Simulation summary

crystal  space group  system  functional  remark  result
MoSSe  -  free-standing 2D crystal  PBEsol  doubtful  work function 4.5 eV
Hf2Nb2Mo2C5  Cm, #8  biaxially strained by -1.6% in the (001) plane  r2SCAN  -  volume 12 Å³ per atom